* β-Ga2O3 (space group C2/m), Be on Ga's site next to Fe on Ga's site, charge -1, spin 5/2, on the Ga site with 4 O at a mean 1.84 Å and the Ga site with 6 O at a mean 2.00 Å, about C1 symmetry, nucleus: Fe with 6 O at 1.91 to 2.26 Å, part of the defect and with the most spin: PBEsol on HSE06 geometries (remark: transition-metal guests' couplings missed their lab check; the orbital term is left out, and may be large) isotropic component of the ⁵⁷Fe A tensor -16.0 MHz, axial component T of the ⁵⁷Fe hyperfine tensor (A∥ = a_iso + 2T) 0.19 MHz